Calculated properties

Crystal & Symmetry & Theory & Result & experiment \\
\hline
Na$_2$CdGeO$_4$ & Pmn2$_1$ & hybrid DFT (HSE06) & calculated least direct gap 3.76 eV & - \\
MnCl$_2$ & Pnnm & r²SCAN+U & calculated least direct gap 4.08 eV & - \\
Be(HCO$_3$)(OH) & P2$_1$ & hybrid DFT (HSE06) & calculated least direct gap 8.06 eV; density 1.99 g/cm³; energy above competing phases 36 meV/atom & - \\
Mn$_2$O$_3$ & C2/c & hybrid DFT (HSE06) & calculated least direct gap 2.44 eV; density 5.04 g/cm³ & Mn2O3 (α, Ia-3): density = 4.89 g/cm³ (298 K); Mn2O3 (ζ, perovskite, P-1): band gap = 0.45 eV (direct) \\
PdPtI$_4$ & R$\bar{3}$ & HSE06+D3 & calculated least direct gap 1.41 eV; calculated band gap with spin-orbit coupling 1.21 eV; density 7.25 g/cm³; energy above competing phases 80 meV/atom & - \\
Li$_4$CuCl$_5$ & C2/m & hybrid DFT (HSE06) & calculated least direct gap 4.82 eV & - \\
CaBe2N2 & P4/mbm & hybrid DFT (HSE06) & calculated least direct gap 2.02 eV & - \\
ZnMnCr$_2$O$_6$ & R3 & DFT-PBE & calculated least direct gap 0.74 eV & - \\